Computed values

Q: What does HSE06 give for the Ga–Li complex (Ga_Al–Li_Al) in w-AlN (charge 0, spin 1, about Cs symmetry, nucleus: Al with 4 N at 1.87 to 1.92 Å, 1.92 Å from the atom with the most spin) (remark: the isotropic part lacks core polarization)?
A: The principal ²⁷Al hyperfine value (smallest in size) is -10.6 MHz, the principal ²⁷Al hyperfine value (middle in size) is -12.4 MHz and the principal ²⁷Al hyperfine value (largest in size) is -12.6 MHz.